{"compound": "CuLaBaS₂Se", "space_group": "Cmcm", "system": "Se(S)⁰ defect, 36 atoms/cell", "method": "r2SCAN", "maximum host-atom displacement [angstrom]": 0.084}
{"compound": "CuCo₂Ru(100) surface", "space_group": "I4̄m2", "system": "5.3 Å slab", "method": "r2SCAN", "WF [eV]": 4.54}
{"compound": "TaGaO₄(100) surface", "space_group": "C2/m", "system": "18.0 Å slab", "method": "HSE03", "IP [eV]": 5.53}
{"compound": "V3S4", "space_group": "P63/m", "system": "F substituting for S (6-fold site), 1 in 16", "method": "PBEsol+DMFT", "maximum dynamically screened moment of a d shell in the paramagnetic state [μ_B]": 0.419, "instantaneous d-shell moment (maximum over sites) [μ_B]": 1.889}
{"compound": "AuAg2In2", "space_group": "Fmm2", "method": "r2SCAN", "unit cell dimension a [angstrom]": 5.205, "b-axis length [angstrom]": 5.231, "c-axis lattice parameter [angstrom]": 14.71, "D_calc [g cm⁻³]": 10.65, "mean nearest-neighbour (NN) spacing [angstrom]": 2.820, "mean interatomic distance between indium and its 10 nearest neighbouring atoms [angstrom]": 3.031}
{"compound": "rock-salt TaC", "space_group": "Fm-3m", "system": "As substituting for Ta, 1 in 27", "method": "r2SCAN", "ΔE_sub [eV]": 5.19}
{"compound": "CuTa2O6", "space_group": "Imm2", "system": "Au substituting for Cu, 1 in 4", "method": "PBE0", "remark": "doubtful: the k-mesh, or the interpolation on it, may be too coarse", "theoretical E_LUMO − E_HOMO [eV]": 0.418}
{"compound": "Sr2Ir2InSi", "space_group": "P4mm", "system": "neutral Ir-on-In antisite, 24-atom cell", "method": "r2SCAN", "remark": "doubtful: the average over energy may be far from the value at the Fermi level itself, and can even change the other way", "average DOS within approximately ±0.4 eV of the Fermi level [states/eV per atom]": 0.392}
{"compound": "Sn₂TiIn₃O₆", "space_group": "C2/m", "method": "MACE-MPA-0 (machine-learned potential)", "polycrystalline shear wave velocity [km/s]": 2.505, "θ_D from the mean sound velocity [K]": 330.8}
{"compound": "Al₄CuPt₃Ca₂", "space_group": "P4̄m2", "system": "Al(Pt)⁰ defect (4-fold site), 30-atom cell, μ_i = μ_i(pure element)", "method": "r2SCAN", "energy of formation [eV]": 2.03}
{"compound": "ordered Cs₀.₇₅K₀.₂₅Cl", "space_group": "Cmmm", "system": "V(K)⁰ defect, 32 atoms/cell", "method": "HSE06", "theoretical max. energy gap near E_F [eV]": 6.095, "theoretical E_LUMO − E_HOMO [eV]": 0.000, "total spin magnetic moment of the cell [μ_B]": 1, "largest single-site spin moment (m_max) [μ_B]": 0.167}
{"compound": "SnCuO₃", "space_group": "R3̄", "method": "LDA", "average DOS within approximately ±0.4 eV of the Fermi level [states/eV per atom]": 0.532, "near-E_F spin polarization [%]": -64.35, "largest single-site spin moment (m_max) [μ_B]": 0.579}